Computed values

| Formula | Symmetry | System | Method | Cubic anharmonicity of the forces at classical thermal amplitudes as a percentage of the harmonic term | 100 × τ$_{4ph}$⁻¹/τ$_{total}$⁻¹ for heat-carrying modes | Wigner coherence term as a percentage of total κ$_{L}$ |
|---|---|---|---|---|---|---|
| GaEr$_{3}$S$_{6}$ | Cmc2$_{1}$, No. 36 | T/K = 300 | r2SCAN | 18 | 6 | 6 |
| MoSc$_{3}$O$_{6}$ | R$\bar{3}$, No. 148 | T/K = 600 | r2SCAN+U | 21 | 5 | 14 |
| hexagonal lanthanum oxysulphide | - | T/K = 300 | r2SCAN | 14 | 4 | 1 |
| SrZrSi3O9 | P-6c2 | at 300 K | r2SCAN | 13 | 8 | 14 |
| ordoñezite (zinc antimonate) | - | T/K = 300 | r2SCAN | 13 | 6 | 2 |
| CaPtB$_{2}$O$_{6}$ | R$\bar{3}$, No. 148 | T/K = 600 | r2SCAN | 19 | 9 | 5 |
| RuTeSe | P2$_{1}$3, No. 198 | T/K = 300 | r2SCAN | 11 | 4 | 1 |
| MgMn$_{2}$P$_{2}$O$_{8}$ | P$\bar{1}$, No. 2 | T/K = 600 | r2SCAN+U | 19 | 15 | 23 |
| bismuth nickel oxide (BiNiO$_{3}$) | R3, No. 146 | T/K = 300 | r2SCAN+U | 17 | 4 | 6 |
| AlCuGeS$_{4}$ | I$\bar{4}$, No. 82 | T/K = 300 | r2SCAN | 18 | 11 | 1 |
| columbite-type calcium metaniobate | - | T/K = 600 | r2SCAN | 21 | 13 | 34 |
| Al$_{2}$CdSeS$_{3}$ | P1, No. 1 | T/K = 300 | r2SCAN | 18 | 8 | 1 |
| Pt$_{2}$NiO$_{6}$ | P$\bar{3}$1m, No. 162 | T/K = 300 | r2SCAN+U | 13 | 5 | 1 |
| RuCo$_{2}$Ba$_{3}$O$_{9}$ | Cm, No. 8 | T/K = 600 | r2SCAN+U | 23 | 11 | 23 |
| Nb$_{3}$S$_{4}$ | P6$_{3}$/m, No. 176 | T/K = 600 | r2SCAN | 21 | 6 | 4 |
| AlB2-type magnesium diboride | P6/mmm, No. 191 | T/K = 300 | r2SCAN | 14 | 4 | 0.00 |
| stillwellite-type barium borophosphate | - | T/K = 300 | r2SCAN | 13 | 15 | 13 |
| FePt2O6 | P-31m | at 600 K | r2SCAN | 18 | 14 | 7 |
| L12 Rh$_{3}$Ti | - | T/K = 600 | r2SCAN | 21 | 25 | 2 |
| BiMn$_{3}$B$_{4}$O$_{12}$ | C2, No. 5 | T/K = 600 | r2SCAN+U | 19 | 15 | 32 |
| Ga$_{4}$MnZnS$_{8}$ | P$\bar{4}$, No. 81 | T/K = 600 | r2SCAN | 24 | 15 | 3 |
| P-copper tungsten sulfide | - | T/K = 600 | r2SCAN+rVV10 | 24 | 18 | 4 |
| AlZnAsSe | R3m, No. 160 | T/K = 300 | r2SCAN | 18 | 11 | 0.00 |
| ZnHgTe$_{2}$ | Pmn2$_{1}$, No. 31 | T/K = 300 | r2SCAN+rVV10 | 25 | 34 | 8 |